Simulation summary

Calculations on the tetragonal AuPd₈(100) surface in I4/mmm, #139 (8.3 Å thick) with r2SCAN yield a surface energy γ of 1.8 J/m2.
With r2SCAN, we obtain for tetragonal Hf₂O in P4₂/mnm, #136 a theoretical energy gap of 0.0 eV.